Simulation summary

DFT-r2SCAN run on orthorhombic Ca3GaAlGe2 (space group Imm2) finished: imaginary part of the interband dielectric function at 0.5 eV = 2.9, imaginary part of the interband dielectric function at 0.75 eV = 5.4, imaginary part of the interband dielectric function at 1 eV = 10, imaginary part of the interband dielectric function at 1.25 eV = 12, imaginary part of the interband dielectric function at 1.5 eV = 8.5, imaginary part of the interband dielectric function at 2 eV = 15